First-principles data

## CsKPF6 (space group P3m1, #156)
DFT (LDA) results
remark: doubtful: it relaxed to a cell whose proportions differ from the given one's by over 8%
N(E) within ~0.2 eV of E_F: 0.429 states/eV per atom

## Zr2WGe2Si4 (space group C222, #21), with the lattice vectors of Ta2WGe2Si4
BLYP results
N(E) within ~0.2 eV of E_F: 0.231 states/eV per atom

## TiSTe (space group P-6m2, #187)
v2-sregTM results
N(E) within ~0.2 eV of E_F: 0.764 states/eV per atom
spin polarization near the Fermi level: 18.96 %
largest single-site spin moment (m_max): 0.111 μB

## Sc2Si (space group P-62m), on the lattice of Ti2Si
OFR2 results
N(E) within ~0.2 eV of E_F: 1.079 states/eV per atom

## BaCrNiAs2 (space group I-4m2, #119), +3.6% biaxial (100) strain at constant perpendicular cell length
DFT (PBEsol) results
N(E) within ~0.2 eV of E_F: 0.552 states/eV per atom
spin polarization near the Fermi level: 71.02 %
largest single-site spin moment (m_max): 2.215 μB
ΔE vs. the undeformed cell: 25.12 meV/atom
average in-plane stress (tensile positive): 5.165 GPa

## CoMn (space group Pm-3m, #221)
MS-B86bl results
N(E) within ~0.2 eV of E_F: 0.737 states/eV per atom
mean Fermi velocity ⟨v_F⟩: 3.720 10⁵ m/s
spin polarization near the Fermi level: 81.92 %
largest single-site spin moment (m_max): 2.989 μB

## CrPt (space group P4/mmm, #123)
DFT (PBEsol) results
remark: not the ground state
N(E) within ~0.2 eV of E_F: 1.055 states/eV per atom
mean Fermi velocity ⟨v_F⟩: 3.679 10⁵ m/s
spin polarization near the Fermi level: 33.79 %
largest single-site spin moment (m_max): 0.830 μB
experimental value: CrPt (CuAu (L1_0) type, P4/mmm): ordered moment = 2.24 μB (for Cr, 298 K, neutron diffraction)

## Pb2GeSn (space group Pmm2, #25)
rev-vdW-DF2 results
N(E) within ~0.2 eV of E_F: 0.265 states/eV per atom

## NbNi2 (space group Immm, #71)
DFT (r2SCAN) results
N(E) within ~0.2 eV of E_F: 0.692 states/eV per atom
mean Fermi velocity ⟨v_F⟩: 3.760 10⁵ m/s

## TaNi2Cu (space group P4/mmm, #123)
DFT (PBEsol) results
N(E) within ~0.2 eV of E_F: 1.042 states/eV per atom
mean Fermi velocity ⟨v_F⟩: 2.328 10⁵ m/s
direction-averaged Drude plasma frequency: 4.375 eV
intraband plasma frequency ω_p (E ∥ ab): 4.441 eV
intraband plasma energy for polarisation parallel to the c axis: 4.241 eV
product of resistivity and electron mean free path, averaged over directions: 8.713 10⁻¹⁶ Ω m²

## Ti2RuMoC4 (space group P2/m, #10)
DFT (r2SCAN) results
N(E) within ~0.2 eV of E_F: 0.301 states/eV per atom

## Zr2LiS4 (space group P2/m, #10)
hybrid DFT (HSE06) results
N(E) within ~0.2 eV of E_F: 0.294 states/eV per atom

## ScInSnAl (space group Pmmm, #47)
DFT (PBEsol) results
N(E) within ~0.2 eV of E_F: 0.444 states/eV per atom
G_Hill: 25.97 GPa
aggregate Young's modulus Y (VRH): 69.58 GPa
ν_VRH: 0.340
polycrystalline P-wave velocity: 4.193 km s⁻¹
transverse acoustic velocity v_T in polycrystalline form: 2.067 km s⁻¹

## LaPtZn (space group P63/mmc, #194)
PBEsol+SOC results
remark: doubtful
N(E) within ~0.2 eV of E_F: 0.695 states/eV per atom

## ZrAuCd2 (space group P4/mmm, #123), with the lattice vectors of ZrAuIn2
SCAN results
N(E) within ~0.2 eV of E_F: 0.873 states/eV per atom
mean Fermi velocity ⟨v_F⟩: 4.359 10⁵ m/s

## Mo6B3C (space group Amm2, #38)
r2SCAN+SOC results
N(E) within ~0.2 eV of E_F: 0.475 states/eV per atom